{"compound": "NiPdZn₁₀", "space_group": "Imm2", "method": "r2SCAN meta-GGA", "lattice constant a [Å]": 8.143, "lattice constant b [Å]": 8.517, "lattice constant c [Å]": 4.668, "density [g/cm³]": 8.401, "mean distance to the nearest neighbour [Å]": 2.599, "shortest distance from Zn to its first shell of neighbours [Å]": 2.588}
{"compound": "CuFeBi", "space_group": "P4/nmm", "system": "-0.8% uniaxial strain along [001]", "method": "DFT (PBEsol)", "magnetic moment [μB per atom]": 0.80}
{"compound": "InGaSeTe", "space_group": "P-6m2", "method": "DFT-LDA", "volume [Å³ per atom]": 27.9}
{"compound": "BaSrMnZn2As2O2", "space_group": "I4mm", "system": "+0.5% biaxial strain in the (001) plane", "method": "HSE06 hybrid DFT", "calculated band gap [eV]": 0.00}
{"compound": "La₆Cu₂ZnAg₃", "space_group": "I4mm", "method": "r2SCAN meta-GGA", "formation energy [eV per atom]": -0.22}
{"compound": "Ga₂S₂Te", "space_group": "R-3m", "method": "r2SCAN+D3(BJ)", "lattice constant a [Å]": 3.643, "lattice constant c [Å]": 27.97, "density [g/cm³]": 5.130, "mean distance to the nearest neighbour [Å]": 2.483, "shortest distance from Ga to its first shell of neighbours [Å]": 2.367, "longest distance from Ga to its first shell of neighbours [Å]": 2.367}
{"compound": "Nb₂PtNi", "space_group": "P2₁/m", "method": "DFT (PBEsol)", "formation energy [eV per atom]": -0.42}
{"compound": "Fe₃Al₂Si", "space_group": "P-3m1", "system": "+2% (0001) biaxial strain, out-of-plane dimension fixed", "method": "DFT (PBEsol)", "remark": "doubtful", "energy relative to the unstrained cell [meV/atom]": 13.93}
{"compound": "MoPd₃Te₂Se₆", "space_group": "P1", "method": "PET-OMAD-S (machine-learned potential)", "volume [Å³ per atom]": 20.7}
{"compound": "WCo₅", "space_group": "Cmmm", "method": "PBEsol+SOC", "magnetic moment [μB per atom]": 0.75}
{"compound": "Ti₆C₂O", "space_group": "P4₂/mnm", "method": "CHGNet 0.3.0 (machine-learned potential)", "volume [Å³ per atom]": 13.0}
{"compound": "Hg₅SSeTe₃", "space_group": "R3m", "system": "ε_biax = +1.6% in the (0001) plane", "method": "DFT (PBEsol)", "energy relative to the unstrained cell [meV/atom]": 3.778, "mean in-plane stress, positive in tension [GPa]": 1.198}